Calculated properties

According to r2SCAN, Mg3PI3 in Pm has a conduction-band effective mass of 0.25 m0.

At the r2SCAN level, ordered Sc0.25Ga0.5Al0.25N in P2/m shows a conduction-band effective mass of 0.30 m0.

At the PBEsol level, Pt2P3N in P2_1 (remark: doubtful: the gap is so narrow that the bands may be inverted) shows a conduction-band effective mass of 0.46 m0.

At the r2SCAN+D4 level, RbInO2 in R-3m shows a conduction-band effective mass of 0.30 m0.

According to HLE17, Ga4Al2P5Sb in P3m1 (remark: doubtful: the gap is so narrow that the bands may be inverted) has a conduction-band effective mass of 0.22 m0.

According to BEEF-vdW, ZrPt2S2Se4 in C2/m has a conduction-band effective mass of 0.90 m0.

According to PBEsol, ordered Al0.75Ga0.25O in P1 (remark: doubtful) has a conduction-band effective mass of 0.61 m0.

At the r2SCAN level, HfPtSi in F-43m shows a conduction-band effective mass of 1.06 m0.

According to PBEsol, CaAg2Se2 in P-3m1 has a conduction-band effective mass of 0.08 m0.

At the LDA+U level, RaSrMgMoO6 in F-43m shows a conduction-band effective mass of 1.07 m0.

According to r2SCAN, Al4P3N in R3m has a conduction-band effective mass of 0.23 m0.

According to OFR2, AuAsS2 in P-1 has a conduction-band effective mass of 0.40 m0.

At the r2SCAN level, CsRb2Br3F6 in C2/m shows a conduction-band effective mass of 1.17 m0.

According to r2SCAN, CsIF in I4/mmm has a conduction-band effective mass of 1.07 m0.

According to PBEsol, Al6P3As2Sb in Pmm2 has a conduction-band effective mass of 0.30 m0.

At the PBEsol level, BaCaPH in P6_3mc shows a conduction-band effective mass of 1.70 m0.